Task: estimate the LDA result for antiparallel BL PtS2 in the AbC AcB → AbC BaC sliding transition (2 GPa out-of-plane compression, bottom-to-top site notation, anions capitalized) (remark: not checked against measurements).
Answer: E_DW (shear wall, FK model) 1.275 eV/nm, tensile domain wall energy (Frenkel-Kontorova model) 2.121 eV/nm and width of a tensile domain wall in the Frenkel–Kontorova model 3.62 nm

Q: What does ωB97M-V//r2SCAN+rVV10 give for trisilylamine adsorbed on bare Cu2O(111) (molecular adsorption, coverage 0.81 nm⁻²) (remark: not checked against measurements; partly dissociated, with a bond stretched by over 18%; the surface is metastable, as it has a lower form; at best metastable, as a reacted form is lower in r2SCAN+rVV10)?
A: The adsorption energy E_ads (negative = exothermic) is -1.94 eV.

Q: What does harmonic transition-state theory on rev-vdW-DF2 give for the reaction RuH(PF2)2(PF3)2* → RuH(PF2)(PF3)2* + PF2* on Ru(0001) (remark: this method missed its lab check on barriers; the saddle has no imaginary mode on a rigid slab; the path may not begin at the reactant's pose)?
A: The log₁₀(k_−1/s⁻¹), reverse step, per site with θ = 1 for each reacting adsorbate, T = 300 °C is 9.7.

Q: What does LC-ωPBE-D3(BJ)/SMD//B3LYP-D4 with no outer waters and a literature proton hydration energy give for the aqueous half-reaction [RuO3(OH)(H2O)] + e⁻ ⇌ [RuO3(OH)(H2O)]⁻ (remark: the same calculation in ωB97M-V/SMD missed its lab check; the method's mean absolute error on like measurements is 0.44 V)?
A: The E⁰ vs. standard hydrogen electrode is 1.45 V.

Task: estimate the r2SCAN result for an O atom (bonded to 3 In; 3.34 Å from the defect) at interstitial H (charge -1; as a hydroxyl; nearest metals In at 2.6 Å, Zn at 2.7 Å, In at 2.7 Å, In at 2.7 Å and Zn at 2.8 Å) in amorphous In-Zn-O with In:Zn = 2:1 (remark: not checked against measurements; a learned potential made the glass; it may ionize in a larger cell; metals trap two of the electrons, and in HSE06 such forms are almost never as stable as charge +1; without the cell's charged background, about 0.2 eV higher per unit of positive charge; with the core hole its sign may differ).
Answer: initial-state ΔBE(O 1s) vs. the O mean in the defect-free film -0.35 eV and initial-state O 1s core-level binding energy shift relative to the same atom in the defect-free structure -0.16 eV

Task: estimate the transition-state theory on HSE06-D3(BJ)//r2SCAN+rVV10 result for H2O adsorbed on a full inhibitor layer of 3-hexyne (bound by hexyne + H* → C6H11*; 2.5 per nm²) on amorphous HfO2 with 6.7 OH/nm² (1.19 nm² slab cell, gas phase at 10 Pa) (remark: r2SCAN+rVV10 missed its lab check on layers' densities and losses; one patch of a glass that a learned potential made).
Answer: log10 of the equilibrium fractional coverage by the intact molecule at 250 °C, ignoring reactions -4.3

Q: What does LDA give for vacancy-containing Hf0.75Zr0.25O2, antipolar o-phase (Pbca), 3.12% of O lattice sites unoccupied without compensation (fully relaxed, single Hf24Zr8O62 SQS) (remark: not checked against measurements)?
A: The energy relative to the polar o-phase (Pca2_1) is -19.6 meV per formula unit.

Q: What does a collision-limit estimate on PBE0-D3(BJ) give for the gas-phase reaction BMe2(NC4H8) → BMe2 + NC4H8 (NC4H8: pyrrolidino) (remark: not checked against measurements)?
A: The upper limit of log10 k∞ (k∞ in s⁻¹) at 200 °C is -34.6, the upper limit of log10 k∞ (k∞ in s⁻¹) at 300 °C is -25.0 and the upper limit of log10 k∞ (k∞ in s⁻¹) at 400 °C is -18.2.

Task: estimate the HSE06 (relaxed in HSE06) result for amorphous indium gallium zinc oxide (In:Ga:Zn = 10:1:1 in atomic ratio) with interstitial oxygen (site hosting a peroxo group at defect charge 0, one O having In and Ga neighbors at 2.12 and 2.15 Å respectively, its partner two In at 2.17 and 2.18 Å) (remark: a learned potential made the glass; not checked against measurements, and a related check on crystals missed; one site in one model; a lower form of another sort isn't counted).
Answer: effective electron correlation energy (U) -0.67 eV

Task: estimate the RPBE result for hexagonal tungsten carbide (P-6m2, hexagonal) (WC-type crystal, [1-100] shear loading on (0001), cell otherwise free to relax) (remark: the same calculation in r2SCAN missed its lab check).
Answer: theoretical shear strength at the first true-stress peak 33.0 GPa

Task: estimate the r2SCAN+rVV10 result for a C atom (in CH3; bonded to 3 H, and to Al of the surface) of reacted GaMe3 (split into C2H6Ga (on F) and CH3 (on Al)) on Al2O3 (amorphous, 7.2 surface F per nm²) (coverage = 0.90/nm2) (remark: one small patch, and a learned potential made the glass; the surface is metastable, as it has a lower form; other products may be lower).
Answer: shortest C–H bond length 1.09 Å, distance from C to its farthest bonded H neighbor 1.10 Å, C(adsorbate)-Al(surface) bond distance 1.97 Å and height along the surface normal, measured from the adsorbate-free slab's topmost heavy atom 0.6 Å

Q: What does RPBE//r2SCAN+rVV10 give for the reaction O-Mg(C5H5)* + H2O → O-Mg(OH)* + CpH (co-reactant's ligand exchange; following O-H* + MgCp2 → O-Mg(C5H5)* + CpH; the grafted Mg is bonded to one O and one OH of the surface) on amorphous InGaZnO4 with 6.9 OH/nm² (lateral cell area of 1.16 nm²) (remark: r2SCAN+rVV10 missed its lab check on barriers; one patch of a glass that a learned potential made)?
A: The transition-state energy relative to the adsorbed state is 0.17 eV, the transition-state energy relative to the separated reactants is 0.12 eV, the activation energy of the reverse reaction starting from the adsorbed products is 0.29 eV and the energetic span δE, max(E_j − E_i) with state j after state i, desorption included is 0.17 eV.